Calculated properties

DFT-PBEsol run on half-Heusler TiPtGe (F-43m), +0.75% uniaxial strain along [110] finished: total energy per atom referenced to zero strain = 0.546 meV/atom, σ (uniaxial, tension positive) = 1.360 GPa
r²SCAN+D4 run on Al2CuLaZn (I-4m2) finished: formation energy from the elements = -0.40 eV per atom
DFT-PBEsol run on BaHgO2 (P63/mmc) finished: formation energy from the elements = -1.68 eV per atom
DFT-PBEsol run on ordered GeS0.2Se0.4Te0.4 (R-3m) finished: frequency of the lowest Γ-point optical mode (negative values denote imaginary frequencies) = -97.96 cm⁻¹
DFT (r2SCAN) run on AuHfZr4 (P4/mmm) finished: calculated density = 9.310 g cm⁻³, average nearest-neighbor distance ⟨d_NN⟩ = 3.078 angstrom, unit cell dimension a = 3.223 angstrom, c = 12.71 angstrom, mean Au-site bond distance (CN = 12) = 3.063 angstrom
DFT (LDA) run on SnC2N2Se2 (P-1) finished: conduction-band effective mass = 1.19 mₑ
DFT-PBEsol run on Ag2GeSSe2 (Imm2) finished: incompressibility = 55 GPa
HSE12s run on Co2RuW (I-4m2) (remark: doubtful; without LO-TO splitting) finished: maximum zone-center phonon frequency (no LO-TO splitting) = 283 cm⁻¹
DFT (r2SCAN) run on Ti2C (P-3m1) finished: atomic volume = 13.3 Å3/atom
hybrid DFT (HSE06) run on AgPdSc2 (P4/mmm) finished: incompressibility = 97 GPa
HISS run on YAlGa (P-6m2) finished: calculated E_g = 0.00 eV
DFT (r2SCAN) run on N5TiW4 (P-6m2) finished: atomic volume = 10.1 Å3/atom